{"compound": "gas-phase reaction MoO(NH₂)₂Cl₂ + NH₃ → MoO(NH₂)₃Cl + HCl", "method": "ωB97X-D3(BJ)", "transition-state entropy at 298 K and 1 bar (relative to the separated reactants, singlet path, step 2 of 2) [J/(mol K)]": -146.7, "zero-point contribution to the transition-state enthalpy (relative to the separated reactants, singlet path, step 2 of 2) [kJ/mol]": -6.6}